We ran r2SCAN+rVV10 on ordered WS₀.₅Se₁.₅ in P3m1, trigonal and found that its average volume per atom is 20 Å3/atom. When intermetallic RuGa₂ in Fddd, orthorhombic (on the lattice of RuAl2) is calculated with r²SCAN, the calculated band gap E_g is 0.2 eV. As measured, unstrained RuGa2 (Fddd) has a band gap of 0.42 eV (thermal gap).